{"formula": "V_O near the interface of m-HfO2 (001) over amorphous SiO2", "case": "at a depth of 3.5 Å in amorphous SiO2 from interface 2, 2-fold coordinated by Si", "xc": "hybrid DFT (HSE06)", "remark": "one site in one model; a metastable level; includes a wider rearrangement of the stack; this method missed its lab check", "+2/+1 transition energy with respect to the valence-band top of monoclinic HfO2 [eV]": 2.91, "E_C(m-HfO2) − E(+2/+1) [eV]": 2.77, "E(+2/+1) − E_V, with E_V of amorphous SiO2 [eV]": 3.52, "thermodynamic transition level (+2/+1), energy below the conduction band minimum of amorphous SiO2 [eV]": 3.96}